| formula | symmetry | functional | mean phonon frequency (Ba) [cm-1] | mean phonon frequency (Ca) [cm-1] | mean phonon frequency (Mg) [cm-1] | mean phonon frequency (Sb) [cm-1] | mean phonon frequency (As) [cm-1] |
|---|---|---|---|---|---|---|---|
| BaCaMgSbAs | Cmc2_1 | r²SCAN+rVV10 | 78 | 164 | 231 | 101 | 130 |